Computed values

α-cristobalite SiO2(101) surface with 4.9 single silanol groups/nm², reaction O-Nb(OEt)4* + H2O → O-Nb(OH)(OEt)3* + EtOH (co-reactant's ligand exchange; following O-H* + Nb(OEt)5 → O-Nb(OEt)4* + EtOH; the grafted Nb is bonded to one O and one OH of the surface), A_cell = 1.63 nm² by r²SCAN+rVV10 → E_HOMO − E_vac of the slab before the reaction step -6.60 eV, lowest unoccupied eigenvalue of the slab prior to the step (E_vac = 0) -2.37 eV, μz(TS) − μz(initial surface) per cell with z pointing out of the surface 0.08 e Å